First-principles data

With ωB97M(2)//PBE0-D3(BJ), we obtain for the gas-phase reaction InMe2(OH) → InMe(OH) + Me (remark: not checked against measurements) a bond dissociation energy at 298 K (as an enthalpy) of 262.7 kJ mol⁻¹.